Calculated properties

DD-r²SCAN gives a native C interstitial (C_i) in diamond (carbon) (total spin moment of 1 μB in the -1 charge state and 0 μB in the -2 charge state, with a metastable structure in the -2 charge state) (remark: one charge would lose its carrier to a band; such values missed their lab check) a vertical emission energy for radiative hole capture at charge state -2 of 5.57 eV.
r²SCAN+rVV10 predicts that Ca and Si co-doped wurtzite GaN (8.33% and 8.33% of cation sites, respectively) ((0001) thin film under 0% biaxial strain, one quasirandom Ga40Ca4Si4N48 supercell) has an average Bader charge of Ga of 1.66 e, an average Bader charge of Ca of 1.44 e, an average Bader charge of Si of 3.12 e and an average Bader charge of N of -1.76 e.
r²SCAN predicts that R3m InGaZnO₄ with Pb substituted for 6.25% of the Zn atoms (7.7×10²⁰ cm⁻³) (Ga/Zn layer-ordered crystal, charge-neutral dopants repeated periodically, cell at the pristine-host r2SCAN lattice, dopant site symmetry m (Cs)) (remark: not checked against measurements) has an average Pb nearest-neighbor distance of 2.295 Å, a length of the shortest bond to lead of 2.268 Å, a longest Pb nearest-neighbor bond length of 2.305 Å, an off-site displacement of the lead atom of 0.07 Å, a mean nearest-neighbour distance at the substitution site in the pristine host of 1.987 Å and a direction-averaged linear strain of the lattice at zero stress of 0.385 %.
optB88-vdW//rev-vdW-DF2 gives the reaction Zn(C2H5)(acac)* → Zn(C2H5)* + acac* on Pt(111) (acac: acetylacetonate) (remark: the same calculation in rev-vdW-DF2 missed its lab check) a saddle-point energy with respect to the gaseous reactant of -1.92 eV.
r²SCAN+rVV10 on rescaled r²SCAN geometries gives a F interstitial (F_i) in orthorhombic IrSi (iridium monosilicide) (Pnma) (preferred site, F chemical potential from F2(g)) (remark: not checked against measurements) a solution energy without ZPE correction of 0.46 eV and a dissolution energy with r2SCAN zero-point correction of 0.49 eV.
DD-r²SCAN predicts that the vacancy–S complex (VC–SC) in 4H-carborundum (first defect on the hexagonal (h) and second on the cubic (k) C site, net magnetic moment 1 μB when the charge is +3 and 0 μB when it is +2) (remark: the pair isn't bound at some charges) has a mass-weighted displacement ΔQ between charge states +3 and +2 of 1.49 amu^½ Å and a peak atomic displacement for the +3/+2 charge-state pair of 0.14 Å.
r²SCAN predicts that substitutional La on the Ta site in amorphous Ta50C25N25 (average over sites) (remark: not checked against measurements; a learned potential made the glass; only 1 site gave a value; sites were chosen for an easy hop of the host's atom) has an Em into a neighbouring V_Ta of 1.27 eV.
DD-r²SCAN gives Be on Ga's site next to a vacancy of As in zinc-blende GaAs (F-43m) (net spin 1 μB at charge +1 and 0 μB at charge 0, in a metastable form at charge +1 and 0) (remark: one charge is never the lowest (negative U); one vibration describes it poorly; from an extrapolated curve; such values missed their lab check) a mean number of phonons emitted (Huang–Rhys factor) on relaxing in charge state +1 from the charge 0 geometry of 71.